Computed values

[transition-state theory with Eckart tunneling on CCSD(T)//ωB97X-D3(BJ)] gas-phase H2 activation by Rh(acac) leading to the oxidative addition product RhH2(acac), acac: acetylacetonate (remark: the same calculation in ωB97M-V missed its lab check on rates; in ωB97M-V at 300 °C it's limited by collisions, so only an upper bound; a ground state's spin is unsure; a lower saddle may exist; needs a change of spin, so may be far slower; overstated, as the saddle lies below the reactants; may be far slower at low pressure; its basis overbinds saddles with such heavy atoms, so the barrier is probably too low): base-10 logarithm of the bimolecular rate constant in cm³ molecule⁻¹ s⁻¹ for the singlet path at 100 °C in the high-pressure limit = -8.8, base-10 logarithm of the bimolecular rate constant in cm³ molecule⁻¹ s⁻¹ for the singlet path at 200 °C in the high-pressure limit = -8.8, base-10 logarithm of the bimolecular rate constant in cm³ molecule⁻¹ s⁻¹ for the singlet path at 300 °C in the high-pressure limit = -8.7, base-10 logarithm of the bimolecular rate constant in cm³ molecule⁻¹ s⁻¹ for the singlet path at 400 °C in the high-pressure limit = -8.7
[transition-state theory with Eckart tunneling on ωB97M-V//ωB97X-D3(BJ)] gas-phase ligand exchange Ir(acac)(CO)2 + AlH3 → IrH(CO)2 + AlH2(acac), acac: acetylacetonate (remark: not checked against measurements; in ωB97M-V at 300 °C it's limited by collisions, so only an upper bound; part of the path wasn't followed, so the barrier may be higher; overstated, as the saddle lies below the reactants): decadic logarithm of the reaction rate constant in cm³ per molecule per second at 100 °C in the high-pressure limit = -9.4, decadic logarithm of the reaction rate constant in cm³ per molecule per second at 200 °C in the high-pressure limit = -9.3, decadic logarithm of the reaction rate constant in cm³ per molecule per second at 300 °C in the high-pressure limit = -9.4, decadic logarithm of the reaction rate constant in cm³ per molecule per second at 400 °C in the high-pressure limit = -9.7
[transition-state theory with Eckart tunneling on PBE0-D3(BJ)//ωB97X-D3(BJ)] gas-phase formation of SiHCl2OCH(CH3)2 and H2 from SiH2Cl2 and CH3CH(CH3)OH by protonolysis (remark: the same calculation in ωB97M-V missed its lab check on rates): decadic logarithm of the reaction rate constant in cm³ per molecule per second at 100 °C in the high-pressure limit = -28.3, decadic logarithm of the reaction rate constant in cm³ per molecule per second at 200 °C in the high-pressure limit = -25.7, decadic logarithm of the reaction rate constant in cm³ per molecule per second at 300 °C in the high-pressure limit = -23.9, decadic logarithm of the reaction rate constant in cm³ per molecule per second at 400 °C in the high-pressure limit = -22.6
[transition-state theory with Eckart tunneling on ωB97M-V//ωB97X-D3(BJ)] bimolecular gas-phase addition step H2 + RuOF4 → RuH(OH)F4 (remark: not checked against measurements; spin-contaminated; needs a change of spin, so may be far slower; may be far slower at low pressure; a path in another spin may be far faster): base-10 logarithm of the bimolecular rate constant in cm³ molecule⁻¹ s⁻¹ for the singlet path at 100 °C in the high-pressure limit = -40.7, base-10 logarithm of the bimolecular rate constant in cm³ molecule⁻¹ s⁻¹ for the singlet path at 200 °C in the high-pressure limit = -34.9, base-10 logarithm of the bimolecular rate constant in cm³ molecule⁻¹ s⁻¹ for the singlet path at 300 °C in the high-pressure limit = -31.0, base-10 logarithm of the bimolecular rate constant in cm³ molecule⁻¹ s⁻¹ for the singlet path at 400 °C in the high-pressure limit = -28.1